Computed values

compound, system, theory, remark, ¹⁷O isotropic hyperfine coupling constant [MHz], ¹⁷O hyperfine coupling Axx (smallest-magnitude principal value) [MHz], principal ¹⁷O HFCC (middle in magnitude) [MHz], largest-magnitude ¹⁷O A-tensor principal component [MHz]
"indium gallium oxide (amorphous, 1 In per 1 Ga)", "O atom (neighbours Ga at 1.87 Å (which has 5 O), In at 2.09 Å (6 O), In at 2.19 Å (4 O), In at 2.40 Å (6 O); 3.54 Å from the defect) at an O vacancy (charge +1; the missing O was bonded to 2 In and 1 Ga; nearest metals In at 2.0 Å, In at 3.0 Å, Ga at 3.1 Å, Ga at 3.2 Å and Ga at 3.3 Å)", r²SCAN, not checked against measurements; a learned potential made the glass; this form is never the stable one in HSE06, -71.9, -60.2, -60.2, -95.3